Within SevenNet-0 (machine-learned potential), IrCo2 in P3m1 is found to have a volume of 12.3 Å³/atom.